First-principles data

formula & case & theory & remark & result \\
\hline
reaction Ru(cod)(CO)3* → Ru(CO)3* + cod* on Ru(0001) precovered with 7.5 CO per nm² & 1.59 nm² cell, cod: 1,5-cyclooctadiene & optB88-vdW//rev-vdW-DF2 & the same calculation in rev-vdW-DF2 missed its lab check on clean surfaces' barriers; a ligand is bound by another atom than usual; only an estimate, as no saddle converged & transition-state energy relative to the adsorbed reactant 2.48 eV \\
non-crystalline In–Ga–Zn oxide with [In]:[Ga]:[Zn] = 2:1:3 & In atom (bonded to 6 O; 3.62 Å from the defect) at interstitial H (charge -1; as a hydroxyl; nearest metals In at 2.3 Å, In at 2.5 Å, Zn at 2.5 Å, Zn at 2.6 Å and Zn at 2.7 Å) & LAK on r2SCAN geometries & such values missed their lab check, which had only other elements; a learned potential made the glass; metals trap two of the electrons, and in HSE06 such forms are almost never as stable as charge +1 & C_Q(¹¹⁵In) 176 MHz \\